{"formula": "Si0.5Ge0.5(100)-(2×1), with one H on each dimer atom, then modified (H replaced by F: 0.8 per nm²)", "case": "recoil ejection of F from the surface, kick along the outward normal to the F atom, which has 1 F-Si bond to the surface and lies 0.06 Å below the highest atom, 1.22 nm² cell at 0 K, one trajectory after a recoil of 6.773 eV", "xc": "r²SCAN molecular dynamics", "kinetic energy of the F along the normal (at 6.77 fs) [eV]": 5.24, "kinetic energy of the F along the normal (at 14.83 fs) [eV]": 3.43, "kinetic energy of the F along the normal (at 23.83 fs) [eV]": 2.23, "kinetic energy of the F along the normal (at 35.83 fs) [eV]": 1.45, "kinetic energy of the F along the normal (at 49.33 fs) [eV]": 1.09, "kinetic energy of the F along the normal (at 64.33 fs) [eV]": 0.91}
{"formula": "initially bare TiN(100), then modified (added F: 5.6 per nm²)", "case": "recoil ejection of F from the surface, kick along the outward normal to the F atom, which has 1 F-Ti bond to the surface and is outermost, 0.71 nm² cell at 0 K, one trajectory after a recoil of 6.625 eV", "xc": "r²SCAN molecular dynamics", "remark": "the fragment may still share charge with the slab where its flight was stopped", "kinetic energy of the F along the normal (at 6.85 fs) [eV]": 5.15, "kinetic energy of the F along the normal (at 14.96 fs) [eV]": 3.46, "kinetic energy of the F along the normal (at 23.1 fs) [eV]": 2.46, "kinetic energy of the F along the normal (at 34.72 fs) [eV]": 1.80, "kinetic energy of the F along the normal (at 47.89 fs) [eV]": 1.52}
{"formula": "(100) silicon substrate, originally bare with buckled dimers in a p(2×2) pattern, that has taken up 3.4 × 10¹⁴ HF/cm²", "case": "recoil ejection of F from the surface, outermost F atom with 1 F-Si bond to the surface, 6.819 eV recoil along the outward surface normal, 1.18 nm² cell, 0 K, single trajectory", "xc": "r²SCAN molecular dynamics", "kinetic energy of the F along the normal (at 6.76 fs) [eV]": 5.22, "kinetic energy of the F along the normal (at 14.87 fs) [eV]": 3.35, "kinetic energy of the F along the normal (at 23.87 fs) [eV]": 2.12, "kinetic energy of the F along the normal (at 35.87 fs) [eV]": 1.34, "kinetic energy of the F along the normal (at 50.87 fs) [eV]": 0.92, "kinetic energy of the F along the normal (at 67.37 fs) [eV]": 0.74}